Computed values

Be2SiS2Br4 (space group No. 72), point defect Al(Si); the study of a defect (r²SCAN+rVV10, against HSE06's band edges, with one trapped carrier's self-interaction removed); ΔHf of the defect at EF = E_VBM + Eg/2 in its most favorable growth limit: 0.79 eV